First-principles data

* Ba₂Pt₄ZnAs₃ in P4̄m2, tetragonal: DFT-r2SCAN intensity reflection coefficient at 450 nm 34 %, intensity reflection coefficient at 550 nm 49 %, intensity reflection coefficient at 633 nm 50 %, intensity reflection coefficient at 650 nm 50 %
* Ca₃Ni₄Zn₂ in C2/m, monoclinic: DFT-r2SCAN 3d-projected local density of states at the Fermi level per eV per calcium atom 0.26, 3d-projected local density of states at the Fermi level per eV per nickel atom 0.48, 3d-projected local density of states at the Fermi level per eV per zinc atom 0.013
* Mn₂NiGaC in P4/mmm, tetragonal: DFT-r2SCAN 3d orbital population per Mn atom (occupied states) 5.6, occupied Mn 3d band centre relative to EF -2.74 eV, 3d orbital population per Ni atom (occupied states) 8.7, occupied Ni 3d band centre relative to EF -2.23 eV, 4s orbital population per Ga atom (occupied states) 1.3, occupied Ga 4s band centre relative to EF -7.29 eV
* Cs2RbMnF6 in I4/m: r2SCAN+U 2p orbital population per F atom (occupied states) 5.7, normalized first moment of the occupied F 2p projected density of states about the VBM -3.56 eV
* Sr6Si5N2 in Pmmn: DFT-r2SCAN mean atoms-in-molecules (AIM) basin volume for Sr 20.6 Å^3, mean atoms-in-molecules (AIM) basin volume for Si 31.2 Å^3, mean atoms-in-molecules (AIM) basin volume for N 20.6 Å^3
* PaHI₆ in C2/m, monoclinic: r2SCAN+rVV10 V/N 40 Å³/atom
* La₂Mg₃Rh₂ in C2/m, monoclinic: DFT-r2SCAN Vzz at the La nucleus -5.31 ×10²¹ V/m², ηQ(La) 0.14, La quadrupolar coupling magnitude 26.5 MHz, highest-frequency La NQR line 5.66 MHz, Vzz at the Rh nucleus -9.09 ×10²¹ V/m², ηQ(Rh) 0.53
* Au₂Zn₂Ga in Pmmn, orthorhombic: DFT-r2SCAN dNN(Au–Zn) 2.60 Å, dNN(Au–Ga) 2.61 Å